## Hf2Sn2PtSe10 in Cm, sheet, 2 layers
rev-vdW-DF2 results
calculated energy gap: 0.81 eV

## V6RhCo in Pm-3, Ni substituting for Co, 1 in 4
r2SCAN+rVV10 results
DOS near E_F (about ±0.4 eV): 0.936 states/eV per atom

## Al3Pd7(110) slab in C2/m, no. 12, 7.7 Å film
DFT (PBEsol) results
surface formation energy: 1.90 J m-2

## Mo4W4Si12GeC19 in R3m, no. 160
vdW-DF3-opt2 results
DOS near E_F (about ±0.4 eV): 0.384 states/eV per atom

## Cu2La3(101) slab in I4/mmm, no. 139, 3.6 Å film
MACE-MPA-0 (machine-learned potential) results
surface formation energy: 0.81 J m-2

## Bi2MoO6 in P42/mnm, Sb substituting for Bi, 1 in 8
r2SCAN meta-GGA results
unit cell dimension a: 4.996 Å
volumetric strain based on volume per atom: 0.073 %

## PdBaS2(110) slab in Cmcm, no. 63, 11.3 Å film
DFT (PBEsol) results
electron affinity χ: 2.91 eV

## MoKRbCl4Br2 in C2, no. 5
r2SCAN meta-GGA results
net magnetic moment μ: 0.22 μB/atom

## tin(IV) sulfide in I4_1/amd, no. 141
DD-RSH-CAM results
calculated largest gap near E_F: 2.294 eV
calculated energy gap between occupied and unoccupied states: 2.294 eV
expt.: SnS2 (P-3m1): band gap = 2.28 eV (single crystal, p-type, halogen-free vapor transport, 5% excess sulfur)

## Ti4Fe2Ir4Pd2ZnGa3 in Fmm2
DFT (PBEsol) results
ΔH_f: -0.67 eV/atom

## dinickel boride in I4/mcm, no. 140, Sc substituting for Ni, 1 in 16
r2SCAN+rVV10 results
DOS near E_F (about ±0.4 eV): 0.532 states/eV per atom

## CdB2GeO6 in R-3, no. 148, In substituting for B, 1 in 8
PET-OMat-S (machine-learned potential) results
substitution energy: 4.59 eV

## scandium oxide bromide in Pmmn, no. 59, 2D sheet, 2 layers
DFT-LDA results
calculated minimum direct energy gap: 3.205 eV

## W2SSe2Te in P3m1, neutral Se vacancy (site 1 of 2), 24-atom cell
r2SCAN+D3(BJ) results
average outward displacement of the defect's nearest neighbors: -0.110 Å
maximum change in position of a host atom: 0.140 Å

## In4La3Mg2 in C2/m, no. 12
r2SCAN+SOC results
DOS near E_F (about ±0.2 eV): 0.560 states/eV per atom

## Tl2TeCl4I2 in I4/m, no. 87
PET-OMat-S (machine-learned potential) results
average volume per atom: 36.3 A^3/atom

## Al2In2AsSb3(11-20) slab in P3m1, no. 156, 4.4 Å film
r2SCAN meta-GGA results
calculated minimum direct energy gap: 1.865 eV

## beta-trisilicon tetranitride, Pd substituting for Si, 1 in 18
DFT (PBEsol) results
substitution energy: 8.52 eV

## TaCaN2 in R-3m, no. 166
MVS results
DOS near E_F (about ±0.2 eV): 0.311 states/eV per atom
Fermi velocity averaged over the Fermi surface: 6.125 10⁵ m/s

## RaS2(010) slab in C2/c, no. 15, 9.6 Å film
HSE06 hybrid DFT results
calculated energy gap: 2.78 eV

## Hf5AlPb2 in I4/mcm, (101) surface, 7.4 Å film
HSE03 results
remark: doubtful: it includes the strain energy of another functional's geometry
surface formation energy: 1.61 J m-2

## GaNbO4 in P2/c
EV93 results
CBM effective mass: 1.12 mₑ

## Ni4CaGe6(001) slab in I-42m, no. 121, 8.7 Å film
SevenNet-l3i5 (machine-learned potential) results
surface formation energy: 0.46 J m-2

## TaHf5C4N2 in P-3m1, no. 164
r2SCAN meta-GGA results
DOS near E_F (about ±0.4 eV): 0.178 states/eV per atom

## PtNi2 in C2/m, (100) surface, 11.6 Å film
DFT (PBEsol) results
net magnetic moment μ: 0.60 μB/atom

## Cu5NiCo6 in Pm, no. 6, Mn substituting for Co (site 3 of 6), 1 in 12
r2SCAN meta-GGA results
DOS near E_F (about ±0.4 eV): 0.682 states/eV per atom
spin polarisation in the vicinity of the Fermi level: -56.86 %
total magnetization of the cell: 25.26 μB
maximum site-projected spin moment: 3.554 μB

## β-bismuth fluoride(100) slab, 6.5 Å film
AM05 results
electron affinity χ: 2.78 eV

## PbSnOs2V2Li2 in P-4m2, no. 115
RPA@r2SCAN results
alloy formation enthalpy from the F-43m parent compounds LiVOsSn and LiVOsPb: -0.734 meV per atom

## HfScN2 in R-3m, no. 166
OFR2 results
DOS near E_F (about ±0.4 eV): 0.214 states/eV per atom

## Bi2CaO4(110) slab in Fdd2, no. 43, 8.2 Å film
HSE12s results
electron affinity χ: 1.79 eV

## PdHf2Si2(100) slab in Immm, no. 71, 3.8 Å film
HSE06 hybrid DFT results
remark: doubtful: it includes the strain energy of another functional's geometry
surface formation energy: 2.22 J m-2

## Mn2Bi3, (0001) film, about 9 Å thick, with Cr for the outermost Mn
DFT (PBEsol) results
WF: 3.68 eV